Simulation summary

When octylphosphonic acid adsorbed on methylated amorphous SiO2 (a model of SiOCH), with 2.8 Si-CH3 and 1.4 OH per nm² (2.90 nm² cell) is calculated with r²SCAN+rVV10 (remark: one patch of a glass that a learned potential made; the slab may have a lower form), the minimum O(molecule)–H(surface) distance is 1.67 Å, the minimum H(molecule)–O(surface) distance is 1.79 Å and the net QTAIM (Bader) charge of the adsorbed species is 0.00 e.